AgCu3Mg4 (space group P4/mmm) | r2SCAN | plasma frequency 8.17 eV | rms Fermi velocity 12.1 ×10⁵ m/s | resistivity times mean free path 9.15 ×10⁻¹⁶ Ω m² | lowest plasma frequency 7.96 eV | highest plasma frequency 8.28 eV | resistivity times mean free path along best axis 8.88 ×10⁻¹⁶ Ω m²
MnTa2P6O21 (space group P21/c) | r²SCAN+U shifted to the HSE06 gap | refractive index at long wavelengths 1.71 | electronic permittivity 2.93 | refractive index at 589 nm 1.75 | birefringence at long wavelengths 0.036 | birefringence at 589 nm 0.045 | Abbe number 20
WHf2CaO8 (space group Cmmm) | r2SCAN | quadrupole coupling size (Hf) 1511 MHz | highest NQR line (Hf) 315 MHz | field gradient Vzz (W) 24.0 ×10²¹ V/m² | field gradient's asymmetry (W) 0.17
UPm2Rb2S6 (space group C2/m) | r²SCAN+rVV10 | electrons per atom (filled shells, Rb 4p) 6.0 | band centre from the valence band top (filled shells, Rb 4p) -11.14 eV | electrons per atom (filled shells, Pm 5d) 1.8 | electrons per atom (filled shells, U 6d) 2.3 | electrons per atom (filled shells, U 5f) 2.8 | band centre from the valence band top (filled shells, U 5f) -0.71 eV
Al3Mn8Hf (space group P3m1) | r2SCAN | resistivity times mean free path along worst axis 42.5 ×10⁻¹⁶ Ω m²
RhY4Cl5 (space group C2/m) | HSE06 | calculated band gap 0.0 eV
RbLi2As (space group Pmmn) | r²SCAN+rVV10 shifted to the HSE06 gap | refractive index at 589 nm (along a) 2.55 | refractive index at 589 nm (along b) 2.77 | refractive index at 589 nm (along c) 2.89
Sn2NiSc8 (space group C2/m) | r2SCAN | field gradient Vzz (Ni) -7.23 ×10²¹ V/m² | field gradient's asymmetry (Ni) 0.42 | quadrupole coupling size (Ni) 28.3 MHz | highest NQR line (Ni) 14.6 MHz | field gradient Vzz (Sn) 5.80 ×10²¹ V/m² | field gradient's asymmetry (Sn) 0.01
Ag3CaBa2Sb4 (space group P-4m2) | r²SCAN+rVV10 | quadrupole coupling size (Ca) 0.486 MHz | highest NQR line (Ca) 0.104 MHz
CsSiBO4 (space group Pna21) | r2SCAN | electron mass (along b) 0.43 m_e | electron mass (along c) 0.45 m_e | electron mass (along a) 0.69 m_e
LaYScMg (space group F-43m) | r2SCAN | magnetic moment 0.1 μB per atom
MgNi3In2 (space group Cmmm) | r2SCAN | interband ε2 (3 eV) 9.0 | interband ε2 (5 eV) 10